Relaxed structures from a DFT study of O on Te's site in Bi3SbTe6 (R-3m)

They can include metastable forms and reference structures, such as a clean host or a free molecule. Learned potentials proposed many of the starting structures, and made any amorphous part.

A periodic cell (Bi18OSb6Te35), relaxed in r2SCAN+rVV10:
60
Lattice="-4.3691 -2.5225 -10.4233 8.7383 5.045 -10.4233 0 -15.1351 0" pbc="T T T"
Sb 4.366 -7.582 -18.883
Bi 4.385 -0.006 -18.837
Te 4.397 -10.044 -17.129
Te 2.248 -6.367 -17.098
Te 4.386 -2.532 -17.061
Te 2.162 1.245 -17.128
Te 0.011 -5.045 -14.273
Te 0.092 -12.684 -14.185
Te 2.309 -8.878 -14.181
Te 6.451 -8.873 -14.183
Te 4.377 -5.09 -14.22
Te 2.167 -1.15 -14.184
Te 6.57 -1.133 -14.183
O 4.36 2.516 -13.027
Bi -2.149 -11.367 -12.513
Bi 0.06 -7.584 -12.527
Sb 4.392 -7.553 -12.518
Bi -2.201 -3.817 -12.518
Bi 2.193 -3.748 -12.512
Bi 6.57 -3.723 -12.523
Sb -0.01 -0.006 -12.526
Bi 2.431 -11.508 -12.405
Bi 4.355 0.292 -12.408
Bi 6.302 3.635 -12.394
Te -2.208 -13.87 -10.465
Te 0.084 -10.145 -10.5
Te -2.156 -6.322 -10.465
Te 2.188 -6.278 -10.459
Te 6.556 -6.273 -10.464
Te -0.004 -2.552 -10.468
Te 4.364 -2.421 -10.498
Te 8.645 4.989 -10.523
Te 4.366 -10.035 -10.379
Te 2.131 1.229 -10.366
Te 6.601 1.227 -10.378
Sb -0.012 -5.043 -8.458
Bi -0.044 -12.61 -8.375
Bi -2.204 -8.831 -8.411
Bi 2.145 -8.807 -8.366
Bi 6.56 -8.815 -8.413
Bi 4.359 -5.061 -8.411
Bi -2.183 -1.263 -8.438
Bi 2.165 -1.303 -8.374
Bi 6.554 -1.31 -8.364
Sb 4.358 2.514 -8.381
Te -2.256 -11.377 -6.681
Te 2.226 -11.37 -6.669
Te -0.021 -7.489 -6.677
Te -2.13 -3.785 -6.708
Te 2.125 -3.836 -6.678
Te 4.376 0.044 -6.667
Te 4.373 -7.549 -6.642
Te -0.032 -0.021 -6.637
Te 0.004 -10.08 -3.85
Te 2.147 -6.281 -3.801
Te -0.086 -2.593 -3.763
Te 2.218 1.279 -3.799
Bi -0.035 -12.611 -2.093
Sb 0.023 -5.036 -2.097
Te 0.028 -7.581 -0.036

A periodic cell (Bi18OSb6Te35, charge +2), relaxed in r2SCAN+rVV10 with forces of up to 0.24 eV/Å left:
60
Lattice="-4.3691 -2.5225 -10.4233 8.7383 5.045 -10.4233 0 -15.1351 0" pbc="T T T"
Sb 4.339 -7.656 -18.908
Bi 4.335 -0.042 -18.772
Te 4.363 -10.066 -17.13
Te 2.248 -6.464 -17.056
Te 2.113 1.2 -17.112
Te 4.321 -2.529 -16.973
Te 6.378 -8.512 -14.465
Te -0.014 -5.071 -14.334
Te -0.003 -12.702 -14.154
Te 2.204 -8.845 -14.151
Te 4.325 -5.115 -14.188
Te 2.128 -1.256 -14.141
Te 6.575 -1.259 -14.148
O 6.09 -10.342 -13.889
Bi -2.263 -11.406 -12.499
Bi -0.035 -7.541 -12.532
Sb 4.327 -7.505 -12.508
Bi 2.095 -3.86 -12.482
Bi -2.146 -3.84 -12.54
Bi 6.595 -3.831 -12.493
Sb -0.027 -0.033 -12.465
Bi 2.011 -11.283 -12.303
Bi 4.346 -0.254 -12.261
Bi 6.683 3.607 -12.181
Te -2.227 -13.908 -10.459
Te -0.024 -10.12 -10.492
Te -2.189 -6.317 -10.464
Te 8.703 5.007 -10.504
Te 4.363 -10.127 -10.404
Te 2.163 -6.333 -10.44
Te 6.533 -6.333 -10.433
Te -0.03 -2.561 -10.433
Te 4.336 -2.591 -10.446
Te 2.144 1.211 -10.414
Te 6.549 1.075 -10.294
Sb -0.031 -5.068 -8.451
Sb 4.35 2.466 -8.451
Bi -0.041 -12.666 -8.38
Bi 6.51 -8.891 -8.408
Bi 2.168 -8.899 -8.337
Bi -2.289 -8.759 -8.33
Bi 4.345 -5.213 -8.272
Bi 6.521 -1.365 -8.262
Bi -2.14 -1.266 -8.31
Bi 2.131 -1.309 -8.34
Te -2.259 -11.349 -6.763
Te 2.225 -11.439 -6.681
Te -0.018 -7.516 -6.68
Te 2.094 -3.862 -6.673
Te -2.144 -3.827 -6.674
Te -0.029 -15.148 -6.553
Te 4.353 -7.681 -6.565
Te 4.341 0.014 -6.647
Te -0.03 -10.112 -3.904
Te 2.099 -6.319 -3.807
Te 2.229 1.27 -3.801
Te -0.015 -2.647 -3.722
Bi -0.018 -12.588 -2.144
Sb 0.037 -5.104 -2.065
Te -0.005 -7.613 -0.03

A periodic cell (Bi18OSb6Te35, charge -2), relaxed in r2SCAN+rVV10:
60
Lattice="-4.3691 -2.5225 -10.4233 8.7383 5.045 -10.4233 0 -15.1351 0" pbc="T T T"
Sb 4.382 -7.584 -18.863
Bi 4.377 -0.036 -18.825
Te 4.396 -10.025 -17.134
Te 2.252 -6.37 -17.115
Te 4.399 -2.543 -17.069
Te 2.199 1.268 -17.092
Te 0.076 -12.663 -14.18
Te 2.297 -8.883 -14.159
Te 6.482 -8.862 -14.16
Te 0.019 -5.062 -14.241
Te 4.367 -5.109 -14.203
Te 2.181 -1.177 -14.181
Te 6.562 -1.14 -14.154
O 4.419 2.551 -13.117
Bi 2.446 -11.513 -12.514
Bi -2.152 -11.34 -12.499
Bi 0.035 -7.599 -12.504
Sb 4.399 -7.594 -12.469
Bi -2.184 -3.787 -12.486
Bi 2.214 -3.764 -12.495
Bi 6.545 -3.741 -12.503
Sb 0.061 0.033 -12.485
Bi 4.358 0.302 -12.515
Bi 6.297 3.635 -12.463
Te 0.068 -10.15 -10.465
Te -2.166 -6.311 -10.457
Te 2.192 -6.314 -10.451
Te 6.56 -6.291 -10.456
Te 4.351 -2.437 -10.464
Te -2.174 -13.854 -10.442
Te 4.373 -10.079 -10.384
Te 0.026 -2.524 -10.44
Te 2.178 1.255 -10.352
Te 6.563 1.258 -10.388
Bi -2.134 -8.882 -8.479
Bi 4.349 -4.977 -8.48
Bi -2.211 -1.276 -8.476
Bi -0.013 -12.625 -8.355
Bi 2.165 -8.786 -8.364
Bi 6.528 -8.807 -8.401
Sb -0.007 -5.026 -8.435
Bi 2.168 -1.268 -8.353
Bi 6.582 -1.301 -8.368
Sb 4.366 2.518 -8.338
Te -2.258 -11.37 -6.67
Te 2.23 -11.357 -6.662
Te -0.022 -7.481 -6.688
Te -2.112 -3.791 -6.708
Te 2.134 -3.841 -6.667
Te 4.389 0.041 -6.66
Te 4.372 -7.533 -6.645
Te -0.017 -0.012 -6.615
Te -0.008 -10.072 -3.823
Te 2.129 -6.275 -3.78
Te 2.258 1.301 -3.757
Te -0.063 -2.57 -3.735
Bi -0.003 -12.614 -2.064
Sb -0.006 -5.006 -2.044
Te 0.003 -7.561 -0.03
Te -0.01 -0.009 -0.024

A periodic cell (Bi18OSb6Te35, charge -1, atomic moments summing to 0.6 μB), relaxed in r2SCAN+rVV10:
60
Lattice="-4.3691 -2.5225 -10.4233 8.7383 5.045 -10.4233 0 -15.1351 0" pbc="T T T"
Sb 4.369 -7.582 -18.88
Bi 4.377 -0.021 -18.834
Te 4.392 -10.035 -17.137
Te 2.25 -6.365 -17.106
Te 4.385 -2.533 -17.065
Te 2.168 1.25 -17.125
Te 0.015 -5.053 -14.261
Te 0.076 -12.675 -14.186
Te 2.296 -8.877 -14.171
Te 6.465 -8.867 -14.178
Te 4.374 -5.098 -14.214
Te 2.17 -1.167 -14.185
Te 6.566 -1.146 -14.173
O 4.363 2.517 -13.081
Bi 2.431 -11.51 -12.463
Bi -2.153 -11.354 -12.501
Bi 0.047 -7.587 -12.512
Sb 4.395 -7.572 -12.503
Bi -2.198 -3.805 -12.504
Bi 2.201 -3.758 -12.501
Bi 6.561 -3.735 -12.51
Sb 0.017 0.008 -12.512
Bi 4.355 0.29 -12.465
Bi 6.283 3.627 -12.451
Te -2.194 -13.863 -10.458
Te 0.054 -10.137 -10.466
Te -2.163 -6.316 -10.463
Te 2.191 -6.299 -10.455
Te 6.558 -6.284 -10.46
Te 0.007 -2.54 -10.458
Te 4.355 -2.456 -10.466
Te 8.688 5.014 -10.487
Te 4.366 -10.06 -10.393
Te 2.147 1.238 -10.37
Te 6.58 1.24 -10.395
Sb -0.013 -5.039 -8.455
Bi -2.211 -1.277 -8.467
Bi -0.037 -12.623 -8.368
Bi -2.168 -8.857 -8.444
Bi 2.156 -8.803 -8.366
Bi 6.541 -8.813 -8.411
Bi 4.355 -5.018 -8.442
Bi 2.159 -1.29 -8.367
Bi 6.563 -1.301 -8.367
Sb 4.354 2.511 -8.378
Te -2.259 -11.373 -6.676
Te 2.226 -11.373 -6.672
Te -0.018 -7.487 -6.685
Te -2.124 -3.79 -6.711
Te 2.127 -3.839 -6.675
Te 4.376 0.045 -6.669
Te 4.372 -7.55 -6.643
Te -0.034 -0.022 -6.629
Te -0.001 -10.075 -3.837
Te 2.142 -6.281 -3.795
Te -0.076 -2.582 -3.755
Te 2.228 1.287 -3.782
Bi -0.025 -12.615 -2.08
Sb 0.011 -5.024 -2.084
Te 0.011 -7.569 -0.032

A periodic cell (Bi18OSb6Te35, charge +1, atomic moments summing to 0.6 μB), relaxed in r2SCAN+rVV10 with forces of up to 0.25 eV/Å left:
60
Lattice="-4.3691 -2.5225 -10.4233 8.7383 5.045 -10.4233 0 -15.1351 0" pbc="T T T"
Sb 4.334 -7.652 -18.895
Bi 4.338 -0.051 -18.78
Te 4.359 -10.072 -17.132
Te 2.123 1.2 -17.107
Te 2.245 -6.482 -17.045
Te 4.356 -2.545 -17.001
Te 6.376 -8.515 -14.464
Te -0.001 -5.076 -14.298
Te 0.009 -12.708 -14.158
Te 4.324 -5.109 -14.179
Te 2.213 -8.878 -14.143
Te 2.145 -1.234 -14.147
Te 6.566 -1.241 -14.148
O 6.037 -10.343 -13.912
Bi -2.237 -11.405 -12.485
Bi -0.017 -7.568 -12.516
Sb 4.322 -7.509 -12.512
Bi -2.162 -3.843 -12.523
Bi 2.128 -3.815 -12.458
Bi 6.566 -3.795 -12.465
Sb -0.017 -0.032 -12.474
Bi 2.129 -11.384 -12.351
Bi 4.359 -0.004 -12.383
Bi 6.558 3.537 -12.226
Te -2.226 -13.915 -10.458
Te 0.028 -10.167 -10.499
Te -2.186 -6.326 -10.459
Te 8.651 4.973 -10.525
Te 4.359 -10.138 -10.393
Te 2.16 -6.338 -10.436
Te 6.529 -6.336 -10.429
Te -0.029 -2.557 -10.428
Te 4.335 -2.517 -10.435
Te 2.139 1.197 -10.379
Te 6.552 1.064 -10.275
Bi -0.034 -12.67 -8.368
Bi 6.499 -8.88 -8.405
Bi -2.243 -8.794 -8.375
Sb -0.029 -5.067 -8.435
Sb 4.351 2.457 -8.423
Bi 2.175 -8.884 -8.335
Bi 4.338 -5.124 -8.34
Bi 6.519 -1.378 -8.257
Bi -2.174 -1.281 -8.345
Bi 2.141 -1.323 -8.333
Te -2.261 -11.353 -6.748
Te 2.224 -11.438 -6.667
Te -0.019 -7.519 -6.679
Te 2.091 -3.875 -6.65
Te -2.145 -3.828 -6.677
Te 4.35 -7.645 -6.59
Te -0.052 -0.036 -6.564
Te 4.344 0 -6.625
Te -0.042 -10.105 -3.865
Te 2.108 -6.324 -3.802
Te 2.219 1.261 -3.789
Te -0.034 -2.651 -3.714
Bi -0.027 -12.598 -2.119
Sb 0.035 -5.101 -2.073
Te -0.003 -7.62 -0.023

A periodic cell (Bi18OSb6Te35), relaxed in r2SCAN+rVV10:
60
Lattice="-4.3691 -2.5225 -10.4233 8.7383 5.045 -10.4233 0 -15.1351 0" pbc="T T T"
Bi 4.203 0.251 -19.066
Sb 4.374 -7.626 -18.855
Te 2.098 -13.922 -17.093
Te 4.364 -10.085 -17.149
Te 2.258 -6.401 -17.085
Te 4.34 -2.386 -17.13
Te 0.016 -5.046 -14.262
Te 0.001 -12.665 -14.2
Te 2.239 -8.807 -14.173
Te 4.357 -5.11 -14.179
Te 2.138 -1.231 -14.197
Te 6.598 -1.225 -14.168
Te 6.491 -8.863 -14.082
Te 4.576 -12.492 -14.037
Bi -2.098 -3.82 -12.6
Sb 0.035 -15.112 -12.483
Bi 2.23 -11.365 -12.495
Bi 0.011 -7.571 -12.451
Sb 4.383 -7.545 -12.451
Bi 4.377 0.045 -12.491
Bi -2.144 -11.324 -12.422
Bi 2.221 -3.761 -12.423
Bi 6.553 -3.772 -12.447
Bi 6.742 -11.236 -11.946
Te -2.2 -6.269 -10.468
Te 6.577 -6.336 -10.467
Te -2.188 -13.878 -10.448
Te 2.152 -13.888 -10.431
Te -0.016 -10.075 -10.43
Te 4.263 -10.084 -10.382
Te 2.159 -6.31 -10.417
Te -0.012 -2.519 -10.449
Te 4.369 -2.543 -10.431
Te 8.721 -2.537 -10.422
Te 6.502 1.173 -10.384
O 7.93 -10.546 -9.988
Bi 6.69 -9.104 -8.651
Bi -0.042 -12.592 -8.412
Bi -2.247 -8.775 -8.387
Bi 4.379 -5.126 -8.374
Sb -0.052 -5.009 -8.433
Bi 2.178 -1.302 -8.418
Sb 4.306 2.486 -8.356
Bi -2.118 -16.356 -8.289
Bi 2.181 -8.776 -8.293
Bi 6.589 -1.289 -8.303
Te -2.27 -11.37 -6.698
Te 2.191 -11.387 -6.654
Te 4.471 -7.655 -6.693
Te -0.051 -7.453 -6.665
Te -2.185 -3.786 -6.721
Te 2.116 -3.841 -6.698
Te 4.338 0.028 -6.652
Te 0.002 0.001 -6.605
Te 0.003 -10.072 -3.833
Te 2.12 -6.28 -3.761
Te 2.252 1.299 -3.827
Te -0.068 -2.551 -3.663
Bi 0.013 -12.515 -2.171
Sb 0.028 -5.04 -2.031

A periodic cell (Bi18OSb6Te35, charge +2), relaxed in r2SCAN+rVV10:
60
Lattice="-4.3691 -2.5225 -10.4233 8.7383 5.045 -10.4233 0 -15.1351 0" pbc="T T T"
Sb 4.384 -7.586 -18.841
Bi 4.363 -0.079 -18.606
Te 2.266 -6.359 -17.074
Te 4.404 -9.943 -17
Te 4.385 -2.539 -16.983
Te 2.063 1.187 -17.02
Te 4.342 2.462 -14.263
Te 0.039 -12.655 -14.152
Te -0.019 -5.022 -14.208
Te 2.158 -1.263 -14.156
Te 2.238 -8.768 -14.1
Te 6.536 -8.817 -14.052
Te 4.358 -5.131 -14.12
Te 6.629 -1.261 -14.137
Bi -2.149 -3.758 -12.603
Bi 2.24 -11.359 -12.466
Bi -2.156 -11.332 -12.465
O 7.631 -9.481 -12.472
Bi 6.61 -3.809 -12.454
Bi 4.386 -0.023 -12.457
Bi -0.003 -7.551 -12.389
Sb 4.376 -7.557 -12.374
Bi 2.192 -3.78 -12.395
Sb 0.085 0.005 -12.425
Bi 6.535 3.57 -12.425
Te -2.186 -13.929 -10.429
Te -4.358 -10.096 -10.418
Te 0.017 -10.094 -10.384
Te 4.442 -10.103 -10.37
Te 6.596 -6.363 -10.399
Te -2.218 -6.255 -10.394
Te 2.152 -6.295 -10.358
Te -0.052 -2.513 -10.417
Te 4.387 -2.537 -10.397
Te 2.187 1.24 -10.417
Te 6.583 1.247 -10.375
Bi -2.155 -8.81 -8.43
Bi 2.173 -8.846 -8.381
Sb 0.002 -5.054 -8.408
Bi 4.39 -5.063 -8.392
Bi 2.184 -1.307 -8.411
Sb 4.353 2.489 -8.389
Bi 0.022 -12.602 -8.33
Bi 6.554 -1.323 -8.336
Bi 6.482 -8.81 -8.249
Bi -2.125 -1.245 -8.167
Te -2.233 -11.375 -6.684
Te 0.023 -7.487 -6.68
Te 2.159 -3.846 -6.691
Te 4.364 0.027 -6.669
Te 2.233 -11.385 -6.638
Te 4.378 -7.585 -6.574
Te -2.101 -3.831 -6.55
Te 0.019 -0.015 -6.537
Te 2.307 -13.797 -3.804
Te 0.072 -9.996 -3.844
Te -0.014 -2.658 -3.78
Te 2.154 -6.269 -3.726
Bi 0.151 -12.478 -2.067
Sb 0.04 -5.074 -2

A periodic cell (Bi18OSb6Te35, charge -2), relaxed in r2SCAN+rVV10:
60
Lattice="-4.3691 -2.5225 -10.4233 8.7383 5.045 -10.4233 0 -15.1351 0" pbc="T T T"
O 4.366 -12.613 -19.519
Sb 4.346 -7.541 -18.852
Bi 4.35 0.33 -18.829
Te 2.252 -6.297 -17.134
Te 4.358 -2.432 -17.105
Te 2.076 -13.932 -17.002
Te 4.385 -9.949 -17.032
Te 6.519 -8.776 -14.283
Te 0.02 -12.655 -14.156
Te 4.354 -5.107 -14.174
Te -0.043 -5.007 -14.226
Te 2.155 -1.222 -14.156
Te 4.387 2.532 -14.23
Te 2.225 -8.77 -14.146
Te 6.625 -1.251 -14.149
Bi 6.663 -11.282 -12.627
Bi -2.244 -11.417 -12.501
Bi -0.042 -7.484 -12.485
Sb 4.398 -7.55 -12.452
Bi 6.624 -3.868 -12.507
Bi 2.118 -3.792 -12.482
Bi -2.502 -3.506 -12.456
Sb 0.03 -15.114 -12.426
Bi 2.219 -11.302 -12.428
Bi 4.429 0.007 -12.431
Te -2.242 -13.956 -10.465
Te 6.648 -6.392 -10.474
Te 2.21 -6.314 -10.458
Te -2.215 -6.186 -10.471
Te -0.093 -2.528 -10.462
Te -0.004 -10.082 -10.444
Te 4.467 -10.096 -10.447
Te 4.375 -2.53 -10.447
Te 2.185 1.261 -10.435
Te 6.594 1.352 -10.448
Bi -0.089 -12.674 -8.431
Bi 6.808 -8.993 -8.396
Bi 2.236 -8.848 -8.432
Bi -2.224 -8.716 -8.439
Sb 0.01 -5.077 -8.421
Bi 4.452 -5.138 -8.45
Bi -2.463 -1.421 -8.411
Bi 2.1 -1.31 -8.431
Bi 6.573 -1.198 -8.43
Sb 4.332 2.5 -8.402
Te 2.197 -11.39 -6.723
Te -2.255 -11.31 -6.742
Te 4.44 -7.622 -6.685
Te 0.039 -7.513 -6.703
Te 2.186 -3.866 -6.743
Te -0.075 -0.047 -6.685
Te 4.34 0.03 -6.716
Te -2.059 -3.839 -6.606
Te 2.302 -13.795 -3.872
Te 0.021 -2.585 -3.869
Te 0.015 -10.139 -3.823
Te 2.124 -6.285 -3.749
Bi 0.081 -13.133 -1.976
Sb 0.029 -5.026 -2.032
Te 0.005 -7.541 -0.035

A periodic cell (Bi18OSb6Te35, charge -1, atomic moments summing to 0.6 μB), relaxed in r2SCAN+rVV10:
60
Lattice="-4.3691 -2.5225 -10.4233 8.7383 5.045 -10.4233 0 -15.1351 0" pbc="T T T"
O 4.362 2.517 -19.587
Bi 4.346 0.327 -18.864
Sb 4.353 -7.55 -18.848
Te 2.245 -6.299 -17.128
Te 4.356 -2.419 -17.105
Te 4.372 -9.976 -17.04
Te 2.086 1.205 -17.025
Te 6.475 -8.771 -14.292
Te 0.019 -12.652 -14.16
Te 2.209 -8.77 -14.161
Te 4.347 -5.102 -14.17
Te -0.054 -5.001 -14.215
Te 6.617 -1.27 -14.156
Te 2.157 -1.227 -14.164
Te 4.407 2.544 -14.241
Bi 6.64 3.834 -12.615
Sb 4.38 -7.555 -12.464
Bi -2.289 -3.674 -12.537
Sb 0.03 0.015 -12.454
Bi -2.181 -11.383 -12.435
Bi 2.218 -11.304 -12.436
Bi -0.037 -7.536 -12.439
Bi 2.163 -3.766 -12.437
Bi 6.564 -3.832 -12.439
Bi 4.425 0.003 -12.438
Te -2.23 -13.938 -10.459
Te 0.001 -10.082 -10.454
Te 4.452 -10.099 -10.452
Te 6.61 -6.371 -10.464
Te -2.214 -6.229 -10.466
Te -0.078 -2.534 -10.46
Te 4.374 -2.528 -10.455
Te 6.585 1.336 -10.455
Te 2.196 -6.315 -10.443
Te 2.181 1.257 -10.439
Bi -0.063 -12.677 -8.4
Bi 6.819 -9.006 -8.435
Bi 2.259 -8.841 -8.408
Bi -2.233 -8.741 -8.406
Sb 0.004 -5.069 -8.422
Bi 4.423 -5.13 -8.408
Bi -2.481 -1.433 -8.431
Bi 2.094 -1.287 -8.402
Bi 6.582 -1.191 -8.408
Sb 4.339 2.505 -8.425
Te 2.209 -11.398 -6.711
Te -2.254 -11.331 -6.727
Te 4.454 -7.628 -6.683
Te 0.037 -7.521 -6.703
Te 2.166 -3.86 -6.732
Te -0.086 -0.05 -6.679
Te 4.337 0.042 -6.715
Te -2.085 -3.84 -6.616
Te 0.013 -2.62 -3.866
Te 2.294 1.323 -3.87
Te 0.013 -10.168 -3.788
Te 2.124 -6.303 -3.745
Bi 0.043 -12.767 -2.109
Sb 0.02 -5.044 -2.039
Te 0.001 -7.554 -0.017

A periodic cell (Bi18OSb6Te35, charge +1, atomic moments summing to 0.6 μB), relaxed in r2SCAN+rVV10 with forces of up to 0.19 eV/Å left:
60
Lattice="-4.3691 -2.5225 -10.4233 8.7383 5.045 -10.4233 0 -15.1351 0" pbc="T T T"
Sb 4.383 -7.577 -18.823
Bi 4.347 -0.06 -18.635
Te 2.267 -6.336 -17.072
Te 4.423 -9.941 -16.966
Te 4.392 -2.524 -16.986
Te 2.069 1.184 -17.011
Te 4.301 2.436 -14.301
Te -0.041 -5.012 -14.173
Te 0.034 -12.652 -14.136
Te 6.53 -8.851 -14.12
Te 2.235 -8.769 -14.101
Te 4.359 -5.125 -14.12
Te 2.148 -1.268 -14.133
Te 6.632 -1.263 -14.125
Bi -2.189 -3.744 -12.579
Bi 2.252 -11.358 -12.452
O 7.643 -9.474 -12.459
Bi 4.391 -0.009 -12.467
Bi 6.515 3.62 -12.531
Bi -2.168 -11.349 -12.448
Sb 4.412 -7.581 -12.427
Bi -0.001 -7.548 -12.368
Bi 2.187 -3.783 -12.37
Bi 6.613 -3.82 -12.438
Sb 0.066 0.015 -12.41
Te -2.184 -13.925 -10.389
Te -4.353 -10.098 -10.399
Te 0.023 -10.1 -10.383
Te 4.445 -10.113 -10.355
Te 6.612 -6.363 -10.393
Te -2.215 -6.259 -10.388
Te 2.18 -6.306 -10.367
Te -0.053 -2.511 -10.414
Te 4.392 -2.538 -10.392
Te 2.197 1.248 -10.405
Te 6.583 1.265 -10.366
Bi -0.021 -12.628 -8.365
Bi 2.195 -8.872 -8.387
Bi -2.147 -8.815 -8.394
Sb 0.016 -5.064 -8.415
Bi 4.421 -5.06 -8.4
Bi 2.188 -1.312 -8.394
Bi 6.553 -1.272 -8.356
Sb 4.339 2.493 -8.4
Bi 6.511 -8.839 -8.236
Bi -2.142 -1.242 -8.169
Te -2.23 -11.371 -6.661
Te 2.229 -11.392 -6.652
Te 0.042 -7.478 -6.678
Te 2.168 -3.851 -6.692
Te 4.363 0.021 -6.655
Te 4.405 -7.595 -6.585
Te -2.1 -3.836 -6.565
Te 0.023 -0.023 -6.54
Te 0.062 -9.974 -3.863
Te 2.302 -13.792 -3.8
Te -0.018 -2.66 -3.791
Te 2.156 -6.269 -3.703
Bi 0.101 -12.499 -2.139
Sb 0.03 -5.07 -1.987

A periodic cell (Bi18OSb6Te35), relaxed in r2SCAN+rVV10 with forces of up to 0.14 eV/Å left:
60
Lattice="-4.3691 -2.5225 -10.4233 8.7383 5.045 -10.4233 0 -15.1351 0" pbc="T T T"
Sb 4.415 -7.62 -18.873
Bi 4.331 -0.025 -18.845
Te 4.463 -10.079 -17.182
Te 2.28 -6.38 -17.154
Te 4.332 -2.532 -17.064
Te 2.093 1.209 -17.146
Te 0.02 -5.084 -14.316
Te 2.175 -1.218 -14.289
Te 0 -12.712 -14.202
Te 4.382 -12.573 -14.217
Te 2.248 -8.822 -14.161
Te 6.458 -8.772 -14.158
Te 4.344 -5.092 -14.188
Te 6.644 -1.232 -14.169
Sb 0.041 -15.101 -12.631
Bi -2.201 -3.82 -12.625
Bi 2.242 -3.81 -12.579
Bi 0.012 -7.559 -12.482
Bi 4.398 0.021 -12.504
Bi -2.219 -11.377 -12.416
Bi 2.222 -11.353 -12.424
Bi 6.545 -11.29 -12.429
Sb 4.339 -7.571 -12.363
Bi 6.588 -3.748 -12.434
Te -2.153 -13.927 -10.454
Te 4.366 -10.077 -10.46
Te 2.176 -6.251 -10.467
Te -2.164 -6.24 -10.467
Te 4.306 -2.525 -10.454
Te 2.143 1.199 -10.469
Te -0.009 -10.083 -10.424
Te 6.557 -6.318 -10.439
Te -4.298 -2.533 -10.447
Te 6.548 1.255 -10.436
O 0.026 -2.618 -9.168
Bi -0.014 -12.629 -8.427
Bi 6.577 -8.844 -8.42
Bi 4.379 -5.062 -8.424
Sb -0.008 -4.54 -8.441
Bi -2.004 -1.388 -8.38
Bi 1.914 -1.406 -8.39
Bi 6.507 -1.278 -8.392
Sb 4.3 2.461 -8.411
Bi -2.139 -8.751 -8.346
Bi 2.119 -8.753 -8.342
Te -2.235 -11.372 -6.72
Te 2.221 -11.357 -6.72
Te 4.398 -7.57 -6.651
Te -0.006 -7.462 -6.667
Te 4.284 0.018 -6.739
Te -2.198 -3.813 -6.585
Te 2.203 -3.816 -6.588
Te -0.018 -15.104 -6.548
Te 2.204 -13.834 -3.88
Te -0.022 -10.087 -3.81
Te 0.018 -2.57 -3.781
Te 2.132 -6.321 -3.726
Bi 0.012 -12.596 -2.087
Sb 0.066 -5.053 -1.963
Te 0.01 -7.549 -0.04

A periodic cell (Bi18OSb6Te35, charge +2), relaxed in r2SCAN+rVV10 with forces of up to 0.14 eV/Å left:
60
Lattice="-4.3691 -2.5225 -10.4233 8.7383 5.045 -10.4233 0 -15.1351 0" pbc="T T T"
Te 4.366 -12.577 -20.798
Te 4.376 -5.034 -20.798
Sb 4.402 -7.543 -18.911
Bi 4.327 -0.002 -18.774
Te 2.086 -13.902 -17.094
Te 4.387 -10.01 -17.052
Te 2.264 -6.335 -17.096
Te 4.359 -2.527 -16.997
Te 0 -12.72 -14.161
Te 4.363 -12.569 -14.213
Te 4.465 -5.107 -14.179
Te 2.207 -1.213 -14.247
Te 2.225 -8.788 -14.116
Te 6.487 -8.768 -14.133
Te 0.005 -4.972 -14.139
Te 6.642 -1.21 -14.145
Sb 0.035 -0.017 -12.654
O -0.018 -3.752 -12.486
Bi 4.404 0.077 -12.451
Bi -2.192 -11.359 -12.388
Bi 2.211 -11.348 -12.397
Bi 6.523 -11.334 -12.447
Bi 0.012 -7.533 -12.404
Sb 4.386 -7.531 -12.433
Bi 6.6 -3.783 -12.448
Bi -2.351 -3.706 -12.392
Bi 2.352 -3.737 -12.44
Te -2.173 -13.903 -10.383
Te -0.001 -10.095 -10.377
Te 4.365 -10.079 -10.394
Te 6.56 -6.297 -10.41
Te -2.15 -6.232 -10.364
Te 2.172 -6.249 -10.398
Te 4.322 -2.489 -10.415
Te 2.177 1.229 -10.408
Te 6.537 1.278 -10.408
Sb 4.317 -12.589 -8.468
Bi -0.001 -12.621 -8.381
Bi -2.218 -8.836 -8.375
Bi 2.199 -8.81 -8.389
Bi 4.365 -5.023 -8.374
Bi 6.488 -8.807 -8.318
Sb -0.039 -5.092 -8.275
Bi 6.59 -1.256 -8.31
Bi -2.233 -16.365 -8.194
Bi 2.201 -1.219 -8.171
Te -2.222 -11.37 -6.692
Te 2.235 -11.341 -6.695
Te 4.36 -7.538 -6.589
Te 0.003 -7.45 -6.645
Te -2.201 -3.839 -6.571
Te 2.221 -3.812 -6.556
Te 4.356 0.084 -6.608
Te -0.012 -15.094 -6.485
Te 2.166 -13.839 -3.812
Te 0.02 -10.057 -3.783
Te -0.056 -2.584 -3.758
Te 2.147 -6.285 -3.676
Bi -0.001 -12.556 -2.024
Sb 0.013 -5.013 -2.034
